When the H_i-V_Ge associate in diamond-cubic germanium (net spin 0 μB at charge -1 and 1 μB at charge -2) is calculated with DD-r2SCAN (remark: the spin is unsure; depends on the cell's size; such barriers missed their lab check, and real ones can be far lower), the electron capture barrier Eb (classical, CCD, initial charge state q = -1) is 0.35 eV, the Marcus-theory energy barrier to electron capture, initial charge -1 is 0.86 eV and the ΔEb for h⁺ capture (Marcus), initial charge state -2 is 0.98 eV.

When the Si-terminated fluorite CoSi2(111) homojunction at an interfacial N coverage of 11.4 atoms nm⁻² (listed from the bottom up, close-packed rows parallel, the two leads twinned) is calculated with LAK + Landauer transport (remark: the same calculation in r2SCAN missed its lab check on sharp joins of pure metals; an idealized interface; a lower structure may exist), the AR is 11.7 fΩ m², the electron reflection coefficient R (mean) is 90.6 % and the Landauer conductance per unit area is 0.07721 ×10¹⁵ S/m².

We ran optB88-vdW//rev-vdW-DF2 on SiCl2 on the Si-terminated (111) surface of NiSi2 (remark: the same calculation in rev-vdW-DF2 missed its lab check) and found that its E_ads (negative if bound) is -1.78 eV and its formation energy relative to HCl(g), SiH4(g) and H2(g) is -2.03 eV.

We ran LAK on Heusler YAu2In (r2SCAN structure) and found that its ballistic-limit conductance per cross-sectional area, current crossing the (001) plane is 0.621 ×10¹⁵ S/m², its ballistic-limit conductance per cross-sectional area, current crossing the (110) plane is 0.617 ×10¹⁵ S/m² and its ballistic-limit conductance per cross-sectional area, current crossing the (111) plane is 0.657 ×10¹⁵ S/m².

When a Zn atom (bonded to 4 O; 3.14 Å from the defect) at an O vacancy (charge +2; the missing O was bonded to 1 Ga and 3 Zn; nearest metals Ga at 2.1 Å, Zn at 2.2 Å, Zn at 2.4 Å, Zn at 3.1 Å and Zn at 3.1 Å) in amorphous gallium-zinc oxide (1:2 Ga:Zn) is calculated with HSE06 on r2SCAN geometries (remark: such values missed their lab check; a learned potential made the glass; the sign means little, as η is near 1), the C_Q(⁶⁷Zn) is -21.2 MHz.

We ran PBE0-D3(BJ) on gaseous [CuF]2 and found that its dipole moment μ is 6.39 D, its energy of the highest-lying occupied molecular orbital is -7.17 eV, its computed ΔE_HOMO-LUMO is 3.44 eV, its vibrational zero-point energy is 12.1 kJ mol⁻¹, its S° at T = 298 K is 326 J/(mol K) and its harmonic IR peak position of the most intense band is 677 cm-1.

We ran scalar-relativistic Hartree-Fock on an isolated neutral Al–Zr atom pair (lowest electronic state found, classical scattering by the repulsive part of the potential, by centre-of-mass energy) (remark: not checked against measurements) and found that its momentum transfer cross-section σmt at a collision energy of 100 eV is 3.92 Å², its momentum transfer cross-section σmt at a collision energy of 300 eV is 2.20 Å², its momentum transfer cross-section σmt at a collision energy of 1000 eV is 1.04 Å² and its momentum transfer cross-section σmt at a collision energy of 3000 eV is 0.489 Å².

When gaseous HfCp2(OMe)2 (name: bis(cyclopentadienyl)dimethoxohafnium) is calculated with B2GP-PLYP-D3(BJ)//ωB97X-D3(BJ) (remark: not checked against measurements; more diffuse functions might bind the anion more; the ion is at best metastable), the electron affinity (adiabatic) is -0.46 eV and the vertical electron detachment energy of the anion is 0.08 eV.

When HNEtMe adsorbed on α-quartz SiO2(0001) with 9.7 geminal silanols per nm² (coverage 0.70 per nm², reacted: C3H10N (with H from the surface, unbound)) is calculated with r2SCAN+rVV10 (remark: this method missed its lab check; other products may be lower), the reaction energy for chemisorption from the gas, with reaction at the surface (negative = exothermic) is -0.93 eV.

We ran r²SCAN on interstitially dissolved O at the (112)[1-10] symmetric tilt boundary in C11b MoSi2 (one solute atom per 0.82 nm²) (remark: not checked against measurements) and found that its solute-induced change in the work of separation per solute atom in the Rice-Wang model, solute staying where cleavage leaves it (negative = embrittling) is -1.95 eV, its ΔW_sep (solute at its as-cleaved surface site) is -0.38 J m⁻² and its free surface segregation energy of an interstitial solute relative to bulk MoSi2, solute left in place on cleaving (< 0 when bound) is -3.84 eV.

We ran rev-vdW-DF2 on Ti(NMe2)4 adsorbed on bare cubic TaN(100), distorted (coverage 0.65 per nm², intact) (remark: partly dissociated, with a bond stretched by over 18%; the thin slab distorts; the surface is metastable, as it has a lower form) and found that its length of the shortest adsorbate-to-surface Ti-N bond is 2.01 Å.

When CO adsorbed on Al-terminated RuAl(100) precovered with 5.6 C per nm² (1.07 nm² cell) is calculated with r2SCAN+rVV10//rev-vdW-DF2 (remark: the same calculation in rev-vdW-DF2 missed its lab check on clean surfaces; the surface itself rearranges), the E_ads (negative if bound) is -1.25 eV and the weakening of adsorption relative to the clean surface (positive if weaker) is -0.39 eV.

We ran r²SCAN on an O atom (bonded to 2 In, 1 Ga and 1 Zn; 3.11 Å from the defect) at an O vacancy holding one H (charge -1; as H on metal; the missing O was bonded to 1 In and 3 Ga; nearest metals Ga at 2.0 Å, Ga at 2.2 Å, Ga at 2.5 Å, In at 2.5 Å and In at 2.9 Å) in amorphous InGaZnO4 (remark: such values missed their lab check; a learned potential made the glass; metals trap two of the electrons, and in HSE06 such forms are almost never as stable as charge +1) and found that its ¹⁷O quadrupolar coupling constant C_Q is 3.20 MHz and its quadrupolar asymmetry is 0.61.

We ran PBEsol ΔSCF on r2SCAN+rVV10 geometries on a C atom (in C4H12N2Si; bonded to 3 H and N; C-N 1.46 Å; one of 2 alike) of reacted SiH2(NMe2)2 (split into C4H12N2Si (on O and Ru) and 2 × H (on Ru)) on Ru(0001), with a quarter layer of O in hcp hollows (2×2) (coverage 0.99 per nm²) (remark: not checked against measurements; other products may be lower; the hole is probably overscreened in this small cell) and found that its core-level C 1s binding-energy shift (relative to C bonded to 3 H and N in gaseous SiH2(NMe2)2, after adding the adsorbate-free surface's work function) is -0.57 eV.

We ran PBEsol on a 3-atom Rh cluster on Cu(100) (lowest form found, unreacted with the surface) (remark: the same calculation in r2SCAN+rVV10 missed its lab check) and found that its average adatom–adatom binding energy per atom of the cluster, isolated-adatom reference (positive = attractive) is 0.52 eV, its energy to remove one atom from the cluster as an isolated adatom is 0.88 eV, its energy per atom relative to the bulk metal is 1.29 eV and its per-atom atomization energy of the supported cluster, to free atoms and the bare surface is 5.38 eV.

When e + GaF(OH)2 → F + Ga(OH)2+ + 2e (dissociative ionization, gas phase) is calculated with ωB97M-V//ωB97X-D3(BJ) (remark: not checked against measurements), the thermodynamic threshold energy at 0 K is 13.07 eV.

When the gas-phase reaction SnCl3(NiPr2) → SnCl3 + NiPr2 is calculated with r2SCAN-D4//PBE0-D3(BJ) (remark: not checked against measurements), the bond dissociation enthalpy at 298 K is 213.1 kJ mol⁻¹.

When EtCOOH adsorbed on Si0.5Ge0.5(100)-(2×1), with one H on each dimer atom (coverage 0.82 per nm², reacted: C3H7O2 (with H from the surface, on Si)) is calculated with ωB97M-V//r2SCAN+rVV10 (remark: not checked against measurements; one random arrangement of the alloy; other products may be lower), the reaction energy for chemisorption from the gas, with reaction at the surface (negative = exothermic) is -1.25 eV.

When the point defect B_Si in titanium monosilicide [Pnma] is calculated with r²SCAN, the relaxation volume in a 192-site supercell is -8.6 Å³, the d_min(defect–Si) is 2.19 Å, the B defect-atom offset from the site center, Δr is 0.11 Å and the QTAIM charge of the B defect atom is -1.56 e.

When gaseous WCl2(OH) (name: dichloro(hydroxo)tungsten) is calculated with ωB97M-V//ωB97X-D3(BJ), the proportion of W 5d character in the vertically ionised molecular orbital is 73 %, the proportion of Cl 3p character in the vertically ionised molecular orbital is 25 % and the hole-orbital RMS radius (vertical ionisation) is 1.6 Å.

We ran DD-PBE0 on nitrogen substituting for oxygen in amorphous indium gallium zinc oxide (In:Ga:Zn = 10:1:1) (at an O site originally bonded to In at 2.08 Å, Zn at 2.09 Å, In at 2.11 Å, In at 2.52 Å, Fermi level at the conduction band minimum, against ½N2 and ½O2) (remark: a learned potential made the glass; not checked against measurements, and a related check on crystals missed; a single hole may be bound too weakly; one site in one model; may include the glass's own relaxation) and found that its defect formation energy, q = 0 is 4.94 eV.

When an isolated neutral Rb–Nb atom pair (lowest electronic state found, the interaction energy over the bare nuclei's repulsion) is calculated with scalar-relativistic r2SCAN (remark: not checked against measurements), the ratio of the interatomic potential to the unscreened nuclear Coulomb repulsion at 2.2 Å is 0.000136, the ratio of the interatomic potential to the unscreened nuclear Coulomb repulsion at 2.4 Å is 2.34e-05, the ratio of the interatomic potential to the unscreened nuclear Coulomb repulsion at 2.6 Å is -3.94e-05 and the ratio of the interatomic potential to the unscreened nuclear Coulomb repulsion at 2.8 Å is -7.51e-05.

When the gas-phase reaction [Zn(SH)2]2 → 2 Zn(SH)2 is calculated with PBE0-D3(BJ) (remark: not checked against measurements), the Δ_dissH(298 K) is 107.0 kJ mol⁻¹ and the molar reaction entropy Δ_rS_m at 298 K and 1 bar is 177 J/(mol K).

When an ordered monolayer of the thiol C11H24OS (R-SH → RS* + ½ H2, R = 11-hydroxyundecyl) on bare (100)-oriented TiN surface (3.74 molecules per nm², 1 per cell) is calculated with rev-vdW-DF2 (remark: this kind of calculation missed its lab check; such changes were mostly too negative), the Φ_coated − Φ_uncoated is 0.79 eV.